DFT results

CdBeSeTe (space group P3m1) / DFT-LDA / calculated E_gap: 0.3 eV
Ti2PtAgAl2 (space group P-6m2) / r²SCAN / E_form: -0.6 eV atom⁻¹
V5Pd (space group Cmmm), -2.25% uniaxial strain along [001] / r²SCAN / longest V bond length in the first coordination shell: 3.106 angstrom / mean transverse strain ε_trans: 0.733 %
Cd1 Te3 Zn2 (space group Cc), +1.5% biaxial strain in the (001) plane, other dimensions held / DD-RSH-CAM / calculated minimum direct band gap: 2.062 eV
Al1 Hf1 Zr1 (space group Pm) / WC (remark: doubtful: it includes the strain energy of another functional's geometry) / energy of mixing ΔE_mix (reference states: Zr2Al and Hf2Al, both in space group P-62m): 9.757 meV atom⁻¹
Ag9Cu (space group P4/mmm) / HSE / E_form: 0.0 eV atom⁻¹
Cu1 Hf1 Rh2 (space group P4/mmm) / GGA-PBEsol (remark: without LO-TO splitting) / highest optical phonon frequency at Γ: 218 1/cm
Ge1 Si3 (space group I-42d), +3% uniaxial strain along [100], other dimensions held / Tersoff (force field) / wavenumber of the lowest-lying optical phonon at the Brillouin zone centre (negative if imaginary): 182.2 1/cm
S3 Se3 Sn2 Zr1 (space group P3m1) / optB88-vdW / hole effective mass (harmonic mean over directions): 0.348 m₀
Se1 Te1 Zn2 (space group Cm), +0.8% biaxial strain in the (001) plane / GGA-PBEsol / wavenumber of the lowest-lying optical phonon at the Brillouin zone centre (negative if imaginary): 35.70 1/cm
Cu2 Ga1 In1 S4 (space group I-4) / WC / calculated E_gap: 0.4 eV
InGa3N3As (space group Cm), +1% biaxial strain in the (010) plane / GGA-PBEsol / DOS within ~0.2 eV of E_F: 0.079 states/eV per atom / strain energy: 2.283 meV atom⁻¹ / half-trace of the in-plane stress tensor (compression negative): 2.431 GPa
B1 La1 Ni1 Rh2 (space group P4/mmm) / r²SCAN / basal-plane resistivity due to electron-phonon scattering at 300 K: 14.93 uOhm cm / c-axis ρ_e-ph at 300 K: 24.73 uOhm cm / electron-phonon interaction constant lambda: 0.178 / electronic MFP λ_e (T = 300 K): 36.12 nm
F1 Ga1 S1 (space group R3m), at 6 GPa / DFT-LDA / wavenumber of the lowest-lying optical phonon at the Brillouin zone centre (negative if imaginary): 129.5 1/cm
Fe2CoGe (space group P4/mmm) / r2SCAN+rVV10 / calculated E_gap: 0.0 eV
La1 Nb1 Se4 (space group C2/c) / r²SCAN / atomic volume: 27 Å³/atom
Rb6 S1 Se1 Te2 (space group P3) / r²SCAN (remark: doubtful) / average electron effective mass: 0.49 m₀
Mo3 Pt2 Rh1 (space group P4/mmm) / PET-OMat-S (machine-learned potential) / wavenumber of the lowest-lying optical phonon at the Brillouin zone centre (negative if imaginary): 79.47 1/cm
Cl6 Cs1 Mg1 Sb1 (space group P312) / PET-OMat-S (machine-learned potential) / atomic volume: 35 Å³/atom
HfNbRuN3 (space group P312) / HSE / DOS within ~0.4 eV of E_F: 0.379 states/eV per atom
BaSr3Zn2As2Sb2 (space group Pm) / DFT-LDA / atomic volume: 30 Å³/atom
AlB4N5 (space group Imm2) / TPSS (remark: doubtful: it includes the strain energy of another functional's geometry) / E_form: -1.1 eV atom⁻¹
C4 Nb3 Zr1 (space group Pmmm) / GGA-PBEsol / ρ(300 K): 24 uOhm cm
Mg1 O8 P2 Sn1 (space group C2/m), -1% biaxial strain in the (100) plane / GGA-PBEsol / wavenumber of the lowest-lying optical phonon at the Brillouin zone centre (negative if imaginary): 149.8 1/cm / mean high-frequency relative permittivity: 3.110 / static refractive index n(0) averaged over directions: 1.764